DFT results

| formula | case | method | remark | C_Q(¹⁷O) [MHz] |
|---|---|---|---|---|
| am-InGaZnO4 | O atom (bonded to 1 In, 1 Ga and 1 Zn; 2.75 Å from the defect) at an O vacancy holding one H (charge -1; as H on metal; the missing O was bonded to 2 Ga and 1 Zn; nearest metals Zn at 1.6 Å, Ga at 1.8 Å, Ga at 1.9 Å, Zn at 3.2 Å and In at 3.3 Å) | HSE06 on r2SCAN geometries | such values missed their lab check; a learned potential made the glass; it may ionize in a larger cell; metals trap two of the electrons, and in HSE06 such forms are almost never as stable as charge +1 | 4.84 |